ordered K0.5Na0.5NbO3 [#123]
functional: DFT-HSE06
volume: 12.4 Å³/atom